DFT results

AuBHf [Cmcm]
functional: r2SCAN
volume: 14.0 A^3/atom

LiO6RuSr2 [P21/c]
functional: r2SCAN
Ru–O nearest-neighbor distance: 1.87 Å
Li–O nearest-neighbor distance: 2.04 Å
Sr–O nearest-neighbor distance: 2.56 Å

La2LuSe3 [P-3m1]
functional: r²SCAN+rVV10
hyperbolic spectral bandwidth Δ(ħω): 0.00 eV
⟨ε_2^inter⟩ (800–2500 nm): 7.4

VRhIrGa [I-4m2]
functional: r2SCAN
total spin moment (SOC included): 0.51 μB per formula unit

Cu5Ga2Mg [P4/mmm]
functional: r2SCAN
N(E_F): 0.24 per eV per atom

CuIrSc2 [P4/mmm]
functional: r2SCAN
Im ε_inter at ħω = 3 eV: 7.5
Im ε_inter at ħω = 5 eV: 14

La3Ni4As4 [Immm]
functional: r2SCAN
Im ε_inter at ħω = 3 eV: 10
Im ε_inter at ħω = 5 eV: 9.1

GaRh4Ti3 [Pmma]
functional: r2SCAN
computed bandgap: 0.00 eV